Within a dielectric-dependent hybrid + spin-orbit coupling, a La0.5Y0.5InO3/PbHf0.75Ti0.25O3 heterostructure, pseudomorphic on La0.5Y0.5InO3(001) (remark: this method failed a lab check: barrier for electrons) is found to have a conduction band step from La0.5Y0.5InO3 to PbHf0.75Ti0.25O3 of -0.906 eV.